Co6Ge2Si (Amm2) by r2SCAN → G-modulus 83 GPa, modulus of elasticity 218 GPa
Ba4O3 (R-3m) by r2SCAN → volumetric mass density 5.40 g cm⁻³, energy above the convex hull of competing phases 62 meV per atom, cohesive energy 4.69 eV/atom, total DOS at the Fermi energy 0.40 per eV per atom
Pb6Ta8O25 (C2) by HSE06 → V/N 15.0 Å³ per atom
Mn3Co4Ge (I4/mmm), (114) surface by RPBE → ΔE_H (RPBE) -0.68 eV
KSrBi2 (C2/m), (201) surface by r2SCAN → specific surface energy 0.23 J m-2
ordered Hf0.9375Ti0.0625O2 (Cm) by r2SCAN → E_f -3.64 eV/atom
BeZnSi2N4 (I-4) by DD-RSH-CAM with spin-orbit coupling → computed energy band gap 5.60 eV
ordered AlSb0.5P0.5 (I-42d) by HSE06 → computed smallest direct gap 1.80 eV
Nb7Ti (I4/mmm) by r2SCAN → B0 165 GPa
Cd7Cu16CaSi8S32(010) surface (Cm) by r2SCAN (remark: perhaps lowered by a distortion) → specific surface energy 0.62 J m-2
L12 Ni3Ge (Pm-3m) by r2SCAN → volumetric mass density 9.38 g cm⁻³, energy above the convex hull of competing phases -38 meV per atom, cohesive energy 4.69 eV/atom, total DOS at the Fermi energy 0.53 per eV per atom
Y3C (Immm) by r2SCAN+D4 → particle elongation (Gibbs–Wulff construction) 1.06, equilibrium morphology flatness 1.09, area fraction of the dominant facet family in the Wulff shape 30 %, surface energy weighted by Wulff facet area fractions 1.02 J m-2, nanoparticle formation energy (size 5 nm) -0.051 eV/atom, equilibrium crystal shape (ECS) sphericity Ψ 0.91